1. amorphous Si3N4 surface with 4.3 NH2 nm⁻² and 4.3 NH nm⁻², reaction N-H* + Ru(EtCp)(dmpd) → N-Ru(EtCp)* + Hdmpd (Ru(EtCp)(dmpd) = (2,4-dimethylpentadienyl)(ethylcyclopentadienyl)ruthenium) at a full inhibitor layer of acetylacetone (enol) (bound by Hacac + NH2* → C5H7O2* + NH3; 3.4 per nm²), surface cell area 1.16 nm², p = 10 Pa: transition-state theory on optB88-vdW//r2SCAN+rVV10 (remark: not checked against measurements; from a constrained structure, not a true saddle; its edge-sharing tetrahedra may be unusually reactive; one patch of a glass that a learned potential made; other bonds change too; the final products' energy is unknown; the slab has a lower form; with estimated vibrations) log10 of the net rate per site in s⁻¹, ignoring competing reactions (150 °C) -60.1, log10 of the net rate per site in s⁻¹, ignoring competing reactions (250 °C) -48.8, log10 of the net rate per site in s⁻¹, ignoring competing reactions (350 °C) -41.1
2. methylated a-SiO2 representing SiOCH, with surface densities of 2.8 nm⁻² for Si-CH3 and 1.4 nm⁻² for OH, reaction OH* + tBuCOOH → O2CtBu* + H2O (tBuCOOH = pivalic acid), surface cell area 1.45 nm², p = 10 Pa: transition-state theory on ωB97M-V//r2SCAN+rVV10 (remark: r2SCAN+rVV10 missed its lab check on sticking probabilities; one patch of a glass that a learned potential made; the slab may have a lower form) log10 of the net rate per site in s⁻¹, ignoring competing reactions (150 °C) -3.4, log10 of the net rate per site in s⁻¹, ignoring competing reactions (250 °C) -3.1, log10 of the net rate per site in s⁻¹, ignoring competing reactions (350 °C) -2.8, log10 of the net rate per site in s⁻¹, ignoring competing reactions (450 °C) -2.6
3. Ru(0001) (clean surface), reaction HfCl4 → HfCl3* + Cl* at a full inhibitor layer of C6H6 (bound by C6H6 → C6H6*; 2.5 per nm²), surface cell area 1.57 nm², p = 10 Pa: transition-state theory on r2SCAN+rVV10 (remark: not checked against measurements; the inhibitors move aside, over an unknown barrier; the product can fall back, so it assumes a further step that takes 1 s; with estimated vibrations) log10 of the net rate per site in s⁻¹, ignoring competing reactions (150 °C) -8.5, log10 of the net rate per site in s⁻¹, ignoring competing reactions (250 °C) -9.4, log10 of the net rate per site in s⁻¹, ignoring competing reactions (350 °C) -10.0
4. W(110) (clean surface), reaction Mo(NtBu)2(NMe2)2 → Mo(NtBu)2(NMe2)* + NMe2* (Mo(NtBu)2(NMe2)2 = bis(tert-butylimido)bis(dimethylamido)molybdenum) at a full inhibitor layer of pyridine (bound by pyridine → C5H4N* + ½ H2; 4.7 per nm²), less one molecule per cell,, surface cell area 1.48 nm², p = 10 Pa: transition-state theory on optB88-vdW//r2SCAN+rVV10 (remark: not checked against measurements; from a constrained structure, not a true saddle; the product can fall back, so it assumes a further step that takes 1 s; with estimated vibrations) log10 of the net rate per site in s⁻¹, ignoring competing reactions (150 °C) -28.5, log10 of the net rate per site in s⁻¹, ignoring competing reactions (250 °C) -25.8, log10 of the net rate per site in s⁻¹, ignoring competing reactions (350 °C) -24.8